a-In–Ga–Zn–O with cation ratio In:Ga:Zn = 1:2:1, Zn atom (with a share of the trapped electrons; neighbours O at 1.94, 2.09 and 2.33 Å; nearest metal Ga at 2.49 Å; 1.63 Å from the defect) at an O vacancy (charge 0; the missing O was bonded to 2 Ga and 1 Zn; nearest metals Zn at 1.6 Å, Ga at 1.7 Å, Ga at 2.3 Å, Ga at 2.8 Å and Zn at 3.7 Å) | r2SCAN ΔSCF (remark: not checked against measurements; a learned potential made the glass) | core-electron binding energy shift ΔCEBE of Zn 2p from the Zn mean in the defect-free film: -0.12 eV
amorphous In-Zn oxide (In:Zn = 1:3), Zn atom (neighbours O at 1.93, 1.97, 2.06 and 2.09 Å; nearest metal Zn at 3.01 Å; 2.94 Å from the defect) at an O vacancy (charge +2; the missing O was bonded to 4 Zn; nearest metals Zn at 1.5 Å, Zn at 1.9 Å, Zn at 2.8 Å, Zn at 2.9 Å and Zn at 3.0 Å) | r2SCAN ΔSCF (remark: not checked against measurements; a learned potential made the glass; includes a lasting rearrangement of the glass; without the cell's charged background, about 0.2 eV higher per unit of positive charge) | core-electron binding energy shift ΔCEBE of Zn 2p from the Zn mean in the defect-free film: 0.15 eV
a-In–Ga–Zn–O with cation ratio In:Ga:Zn = 3:1:1, Zn atom (neighbours O at 2.01, 2.06, 2.13 and 2.21 Å; H at 1.64 Å; nearest metal Ga at 2.86 Å; 1.64 Å from the defect) at an O vacancy with one H 2.9 Å away (charge -1; as H on metal; the missing O was bonded to 2 In, 1 Ga and 1 Zn; the metals nearest to the vacant site are Ga at 1.4 Å, In at 2.0 Å, In at 2.2 Å, Zn at 2.4 Å and Ga at 3.2 Å) | HSE06 ΔSCF on r2SCAN geometries (remark: not checked against measurements; a learned potential made the glass; the structure isn't a minimum in HSE06; it may ionize in a larger cell; metals trap two of the electrons, and in HSE06 such forms are almost never as stable as charge +1; without the cell's charged background, about 0.2 eV higher per unit of positive charge) | core-electron binding energy shift ΔCEBE of Zn 2p from the Zn mean in the defect-free film: -0.02 eV
amorphous Al2O3/amorphous InGaZn4O7 heterostructure, Zn atom (bonded to 3 O at 1.86 to 1.91 Å; 3.0 Å from the defect's centre; 1.6 Å into the amorphous InGaZn4O7 from the interface) at an O vacancy with added S (charge +6; 0.9 Å into the amorphous Al2O3 from the interface) in a stack | HSE06 ΔSCF (remark: atoms' shifts narrowly missed their lab check; one small model of the interface; includes a wider rearrangement of the stack; an unsure alignment; atoms move off their sites; the passivant doesn't stay bonded at the defect) | change in the same atom's Zn 2p binding energy on introducing the defect: 1.48 eV
amorphous In-Zn oxide (In:Zn = 1:1), Zn atom (neighbours O at 1.96, 1.99, 1.99 and 2.08 Å; nearest metal Zn at 2.94 Å; 2.26 Å from the defect) at an O vacancy (charge +2; the missing O was bonded to 2 In and 2 Zn; nearest metals In at 2.2 Å, Zn at 2.3 Å, Zn at 2.5 Å, In at 2.7 Å and Zn at 2.9 Å) | LAK ΔSCF on r2SCAN geometries (remark: not checked against measurements; a learned potential made the glass; includes a lasting rearrangement of the glass; without the cell's charged background, about 0.2 eV higher per unit of positive charge) | core-electron binding energy shift ΔCEBE of Zn 2p from the Zn mean in the defect-free film: 0.39 eV
a-InGaZnO4 model prepared by cooling at 3 K/ps, Zn atom (neighbours O at 2.00, 2.00, 2.19 and 2.28 Å; H at 1.59 Å; nearest metal Zn at 2.96 Å; 1.59 Å from the defect) at interstitial H (charge -1; as H on metal; nearest metals Zn at 1.6 Å, Ga at 1.7 Å, Zn at 3.0 Å, Ga at 3.2 Å and In at 3.3 Å) | HSE06 ΔSCF on r2SCAN geometries (remark: not checked against measurements; a learned potential made the glass; usually not the lowest form at this charge; without the cell's charged background, about 0.2 eV higher per unit of positive charge) | core-electron binding energy shift ΔCEBE of Zn 2p from the Zn mean in the defect-free film: 0.32 eV
a-In–Ga–Zn–O with cation ratio In:Ga:Zn = 1:1:4, Zn atom (neighbours O at 2.07, 2.10, 2.13 and 2.27 Å; H at 1.67 Å; nearest metal In at 2.80 Å; 1.67 Å from the defect) at an O vacancy with one H 4.2 Å away (charge -1; as H on metal; the missing O was bonded to 1 In and 3 Zn; the metals nearest to the vacant site are Ga at 1.5 Å, In at 1.8 Å, Zn at 2.5 Å, Zn at 2.6 Å and Zn at 3.3 Å) | LAK ΔSCF on r2SCAN geometries (remark: not checked against measurements; a learned potential made the glass; metals trap two of the electrons, and in HSE06 such forms are almost never as stable as charge +1; without the cell's charged background, about 0.2 eV higher per unit of positive charge) | core-electron binding energy shift ΔCEBE of Zn 2p from the Zn mean in the defect-free film: 0.38 eV
gallium zinc oxide (amorphous, 1 Ga per 1 Zn), Zn atom (with a share of the trapped electrons; neighbours O at 1.92, 2.06 and 2.10 Å; nearest metal Zn at 2.40 Å; 2.42 Å from the defect) at an O vacancy holding one H (charge -1; as H on metal; the missing O was bonded to 2 Ga and 2 Zn; nearest metals Ga at 1.7 Å, Zn at 2.1 Å, Ga at 2.3 Å, Zn at 2.4 Å and Zn at 2.8 Å) | HSE06 ΔSCF on r2SCAN geometries (remark: not checked against measurements; a learned potential made the glass; it may ionize in a larger cell; metals trap two of the electrons; without the cell's charged background, about 0.2 eV higher per unit of positive charge) | core-electron binding energy shift ΔCEBE of Zn 2p from the Zn mean in the defect-free film: -0.72 eV
a-In–Ga–Zn–O with cation ratio In:Ga:Zn = 2:1:2, random atom, no defects introduced | LAK ΔSCF on r2SCAN geometries (remark: not checked against measurements; a learned potential made the glass) | avg. ΔBE(Zn 2p) (14 sites, vs. mean Zn BE of the defect-free film): 0.01 eV | lowest of 14 site-resolved zinc 2p binding-energy shifts, with the zinc mean in the defect-free film taken as zero: -0.35 eV | E_b(Zn 2p, highest of 14 sites) − E_b(Zn 2p, defect-free film mean): 0.46 eV | 1-standard-deviation spread of the Zn 2p XPS chemical shift over 14 sites: 0.22 eV | mean shift in Zn 2p core-electron binding energy (ΔCEBE) across the 9 sites whose first coordination shell is 4 O, measured from the Zn average in the defect-free film: 0.04 eV | mean shift in Zn 2p core-electron binding energy (ΔCEBE) across the 5 sites whose first coordination shell is 5 O, measured from the Zn average in the defect-free film: -0.04 eV
gallium zinc oxide (amorphous, 1 Ga per 5 Zn), Zn atom (neighbours O at 1.96, 2.04, 2.10 and 2.30 Å; H at 1.68 Å; nearest metal Zn at 2.67 Å; 1.68 Å from the defect) at interstitial H (charge -1; as H on metal; nearest metals Zn at 1.7 Å, Zn at 1.8 Å, Zn at 2.8 Å, Zn at 3.3 Å and Zn at 3.4 Å) | HSE06 ΔSCF on r2SCAN geometries (remark: not checked against measurements; a learned potential made the glass; usually not the lowest form at this charge; without the cell's charged background, about 0.2 eV higher per unit of positive charge) | core-electron binding energy shift ΔCEBE of Zn 2p from the Zn mean in the defect-free film: -0.36 eV
amorphous Ga-Zn oxide (Ga:Zn = 1:2), Zn atom (neighbours O at 1.90, 1.96 and 2.00 Å; H at 1.67 Å; nearest metal Zn at 3.01 Å; 1.67 Å from the defect) at interstitial H (charge -1; as H on metal; nearest metals Zn at 1.7 Å, Zn at 1.8 Å, Zn at 2.7 Å, Zn at 3.0 Å and Zn at 3.3 Å) | HSE06 ΔSCF on r2SCAN geometries (remark: not checked against measurements; a learned potential made the glass; usually not the lowest form at this charge; includes a lasting rearrangement of the glass; without the cell's charged background, about 0.2 eV higher per unit of positive charge) | core-electron binding energy shift ΔCEBE of Zn 2p from the Zn mean in the defect-free film: -0.44 eV
amorphous HfO2 on amorphous InGaZn4O7, Zn atom (bonded to 4 O at 1.91 to 2.07 Å; 2.3 Å from the defect's centre; 1.5 Å into the amorphous HfO2 from the interface) at an O vacancy (charge +2; 3.1 Å into the amorphous HfO2 from the interface) in a stack | r2SCAN ΔSCF on HSE06 geometries (remark: atoms' shifts narrowly missed their lab check; one small model of the interface; includes a wider rearrangement of the stack; includes this model's interface dipole) | Zn 2p core-level shift with respect to the mean binding energy in the interior of a-InGaZn4O7 without the defect: 0.28 eV
zinc-blende ZnS (space group F-43m), vacancy of S next to a vacancy of S, charge +2, atom: Zn with 2 S at 2.41 to 2.50 Å and 2 Zn at 2.69 to 2.75 Å, part of the defect | r2SCAN ΔSCF (remark: such values missed their lab check, which had only other elements) | Zn 2p BE shift vs. pristine crystal: 0.98 eV | initial-state Zn 2p binding-energy shift with respect to the pristine crystal: 1.06 eV | screening contribution to the Zn 2p binding-energy shift with respect to the pristine crystal: -0.08 eV
amorphous In-Ga-Zn oxide (In:Ga:Zn = 1:3:6), Zn atom (neighbours O at 1.88, 1.90, 1.92 and 2.21 Å; nearest metal Zn at 2.94 Å; 2.33 Å from the defect) at interstitial H (charge +1; as a hydroxyl; nearest metals Zn at 2.3 Å, Ga at 2.5 Å, Ga at 2.6 Å, Zn at 2.7 Å and Ga at 3.1 Å) | r2SCAN ΔSCF (remark: not checked against measurements; a learned potential made the glass; without the cell's charged background, about 0.2 eV higher per unit of positive charge) | core-electron binding energy shift ΔCEBE of Zn 2p from the Zn mean in the defect-free film: 0.19 eV
a-In–Ga–Zn–O with cation ratio In:Ga:Zn = 2:3:1, Zn atom (neighbours O at 1.88, 1.97, 2.05, 2.08 and 2.50 Å; nearest metal In at 2.91 Å), melt-quench model no. 4, without defects | LAK ΔSCF on r2SCAN geometries (remark: not checked against measurements; a learned potential made the glass) | core-electron binding energy shift ΔCEBE of Zn 2p from the Zn mean in the defect-free film: 0.21 eV
indium zinc oxide (amorphous, 5 In per 1 Zn), metal atom (of those within 4 Å) whose 1s level changes most at an O vacancy (charge +2) | LAK ΔSCF on r2SCAN geometries (remark: not checked against measurements; a learned potential made the glass; without the cell's charged background, about 0.2 eV higher per unit of positive charge; some sites include a lasting rearrangement of the glass) | mean Zn 2p core-level binding-energy shift over 6 Zn sites (relative to the Zn mean in the defect-free film): 0.68 eV | Zn 2p BE shift vs. the defect-free film's Zn mean (lowest of 6 Zn sites): 0.42 eV | shift in Zn 2p core-electron binding energy (ΔCEBE) from the Zn average of the film without defects, maximum of 6 zinc sites: 0.97 eV
amorphous In-Ga-Zn oxide (In:Ga:Zn = 5:1:6), Zn atom (neighbours O at 1.90, 1.95, 1.99 and 2.09 Å; nearest metal Zn at 2.89 Å; 2.65 Å from the defect) at interstitial H (charge +1; as a hydroxyl; nearest metals Zn at 2.5 Å, Zn at 2.5 Å, Zn at 2.5 Å, Zn at 2.6 Å and Zn at 2.8 Å) | r2SCAN ΔSCF (remark: not checked against measurements; a learned potential made the glass; includes a lasting rearrangement of the glass; without the cell's charged background, about 0.2 eV higher per unit of positive charge) | core-electron binding energy shift ΔCEBE of Zn 2p from the Zn mean in the defect-free film: -0.01 eV
amorphous In-Zn oxide (In:Zn = 1:5), Zn atom (neighbours O at 1.94, 1.96 and 1.97 Å; H at 1.63 Å; nearest metal Zn at 2.73 Å; 1.63 Å from the defect) at interstitial H (charge -1; as H on metal; nearest metals Zn at 1.6 Å, Zn at 1.6 Å, Zn at 2.6 Å, Zn at 2.7 Å and Zn at 2.9 Å) | LAK ΔSCF on r2SCAN geometries (remark: not checked against measurements; a learned potential made the glass; the structure isn't a minimum in HSE06; usually not the lowest form at this charge; includes a lasting rearrangement of the glass; without the cell's charged background, about 0.2 eV higher per unit of positive charge) | core-electron binding energy shift ΔCEBE of Zn 2p from the Zn mean in the defect-free film: -0.06 eV